DFT results

Mo2STe3 [P3m1, #156], substitutional Sb impurity at the Te site (SbTe) (site 2 of 3), 1 out of 12 / vdW-DF2 (remark: doubtful: it includes the strain energy of another functional's geometry) / energy of substitution 1.19 eV
CdHgSSe [R3m, #160] / PBEsol / a 4.236 angstrom / lattice constant c 20.74 angstrom
HfMoCN [P3m1, #156], substitutional Ti impurity at the Hf site (TiHf), 1 out of 9 / r2SCAN / near-Fermi-level density of states (DOS, window half-width ≈ 0.4 eV) 0.378 states/eV per atom
Se [P3121, #152], Sb at a substitutional site (SbSe), -0.8% biaxial strain in the (0001) plane, 1/27 doping / LDA / computed electronic gap between occupied and empty levels 0.000 eV
SrCeO3 [P3m1, #156] / HSE06 / computed direct gap Eg,dir 3.548 eV
Ga3ScAl2N6 [P31m], (10-10) surface, 9.7 Å film / PBE / ionization energy 5.87 eV
Na2PdC2(11-20) surface [P-3m1, #164], thickness t = 8.9 Å / LDA (remark: doubtful: it includes the strain energy of another functional's geometry) / surface energy 0.50 J/m2
In3AlN4 [Pm, #6], neutral In-site vacancy (VIn) (site 2 of 3), 32-atom cell, chemical potentials of the pure elements / r2SCAN+rVV10 (remark: doubtful: it includes the strain energy of another functional's geometry) / ΔEf 6.51 eV
WSSe [P3m1, #156], nanosheet, layer count 1 / HSE03 (remark: doubtful) / ionization energy 6.08 eV
HfTiSi2 [Pmn21], Zr substituting for Ti, 25% Zr / MS2 / near-Fermi-level density of states (DOS, window half-width ≈ 0.4 eV) 0.305 states/eV per atom
RhAl, thin (110)-oriented layer, about 8 Å thick, with zirconium in place of the outermost aluminum / PW91 / computed band gap 0.00 eV
GaAlN2 [P-4m2], (100) surface, 7.9 Å film / LDA / ionization energy 5.80 eV
Mo3TeSe5, nanosheet / PBE / computed band gap 1.38 eV
Hf2TiN3(001) surface [Immm, #71], thickness t = 9.4 Å / rev-vdW-DF2 (remark: doubtful: it includes the strain energy of another functional's geometry) / surface energy 3.21 J/m2
Mo2CB [R-3m, #166] / LDA / near-Fermi-level density of states (DOS, window half-width ≈ 0.4 eV) 0.407 states/eV per atom
SrCaAl4Si4 [P2/m] / PBE / near-Fermi-level density of states (DOS, window half-width ≈ 0.4 eV) 0.132 states/eV per atom
Ca2N, thin (11-20)-oriented layer, about 9 Å thick, with barium in place of the outermost calcium / PBE / near-Fermi-level density of states (DOS, window half-width ≈ 0.2 eV) 0.351 states/eV per atom
MgCd3O4 [Pm-3m, #221] / MACE-MPA-0 (machine-learned potential) / cell volume per atom 12.9 Å³/atom
MoSiC2(10-10) surface [P63mc, #186], thickness t = 10.7 Å / PBEsol / near-Fermi-level density of states (DOS, window half-width ≈ 0.2 eV) 0.385 states/eV per atom
MgAg3 [Cmmm] / PBE / a 6.041 angstrom / b 7.715 angstrom / lattice constant c 3.112 angstrom
TiTaSi4 [P2/c] / PBE / near-Fermi-level density of states (DOS, window half-width ≈ 0.4 eV) 0.283 states/eV per atom
Sn4GeSeTe4(11-20) surface [R3m, #160], thickness t = 4.4 Å / PET-OMAD-S (machine-learned potential) / surface energy 0.25 J/m2
Hf3TaS3Se5, Cl substituting for S (site 3 of 3) in a sheet, 16.7% Cl / LDA / thickness between the outermost atoms 3.283 angstrom / mean distance between the dopant and its 3 nearest neighbours 2.592 angstrom / relative variation of the area per atom -0.372 %
Pd2GeSi [Pmc21, #26] / PBEsol / near-Fermi-level density of states (DOS, window half-width ≈ 0.4 eV) 0.278 states/eV per atom